Computed values

| compound | symmetry | case | functional | result |
|---|---|---|---|---|
| ScK3Sb2 | Ibam | temperature: 300 | Boltzmann equation in PET-MAD, on a structure that the potential relaxed and DFT didn't | share of the lattice thermal conductivity that is tunnelling between modes at 300 K by the Boltzmann equation in a learned potential 13.61 %; share of the heat-carrying phonons' scattering that is by four-phonon collisions at 300 K by the Boltzmann equation in a learned potential 14.3 %; free path beyond which half of the heat is carried at 300 K by the Boltzmann equation in a learned potential 12.0 nm; lattice thermal conductivity along a at 300 K by the Boltzmann equation in a learned potential 0.65 W/(m K); lattice thermal conductivity along b at 300 K by the Boltzmann equation in a learned potential 0.63 W/(m K); lattice thermal conductivity along c at 300 K by the Boltzmann equation in a learned potential 1.25 W/(m K) |
| SF7B | P2_13 | - | optB86b-vdW | calculated band gap 5.31 eV |
| SnCu2Mg2Ge | P-4m2 | - | r2SCAN | width of the clear window above the lowest plasmon 0.00 eV; width of the hyperbolic range of photon energy 0.00 eV; chroma C* 55; lightness L* 56; redness a* 50; yellowness b* -21 |
| In3BiTe4 | I4/mmm | - | r²SCAN+rVV10 | shear modulus 14 GPa; Young's modulus 39 GPa |